Simulation summary

Sc5C3N (P63mc) by GGA-PBEsol -> heat of formation -0.66 eV per atom
GaCuPt2 (I4/mmm) by optB86b-vdW (remark: doubtful: it includes the strain energy of another functional's geometry) -> heat of formation -0.48 eV per atom
Li3Ba2SrP3 (R32) by GGA-PBEsol -> heat of formation -0.92 eV per atom
AlMoB4 (P6/mmm) by GGA-PBEsol -> heat of formation -0.21 eV per atom
LuBa2O3Cl (P4/nmm) by GGA-PBEsol -> heat of formation -3.06 eV per atom
Fe3Ru3TiHf2Ge3 (Imm2) by AM05 (remark: doubtful: it includes the strain energy of another functional's geometry) -> heat of formation -0.56 eV per atom
Ag4SiGeTe6 (Cm) by SevenNet-l3i5 (machine-learned potential) -> heat of formation -0.10 eV per atom
Heusler SnRh2Mn (Fm-3m) by SevenNet-0 (machine-learned potential) -> heat of formation -0.44 eV per atom
Ga5FeHf (P4/mmm) by TM -> heat of formation -0.39 eV per atom
Sn4CaSe3S2 (Cm) by GGA-PBEsol -> heat of formation -0.77 eV per atom
Ni2Zr6ON (C2/m) by MS-B86bl -> heat of formation -1.13 eV per atom
Ga4Au3Ag3Ca2 (Imm2) by rVV10 (remark: doubtful: it includes the strain energy of another functional's geometry) -> heat of formation -0.33 eV per atom
ordered TiSi0.75Ge0.25S (I-42m) by GGA-PBEsol -> heat of formation -1.08 eV per atom
ordered W0.5Mo0.5S0.5Se1.5 (P3m1) by LDA (remark: doubtful: it includes the strain energy of another functional's geometry) -> heat of formation -0.72 eV per atom
Ga4Au4Sc2YLa (C2/m) by HSE -> heat of formation -0.86 eV per atom
Zn3Ga3Sb2AsS3 (Cm) by PBEsol+D3(BJ) (remark: doubtful: it includes the strain energy of another functional's geometry) -> heat of formation -0.40 eV per atom